Within r2SCAN+rVV10, the reaction CoCp(CO)2 → Co(C5H5)(CO)* + CO* (CoCp(CO)2 = dicarbonyl(cyclopentadienyl)cobalt) at a full inhibitor layer of butanethiol (bound by BuSH → C4H9S* + ½ H2; 5.7 per nm²) on bare Ru(0001) surface (supercell area of 1.57 nm²) (remark: a spectator ligand has slipped on or left its metal; the inhibitors move aside, over an unknown barrier) is found to have a transition-state Co–C distance (reacting atoms) of 2.04 Å, a transition-state Co–Ru distance (reacting atoms) of 2.43 Å and a transition-state C–Ru distance (reacting atoms) of 2.04 Å.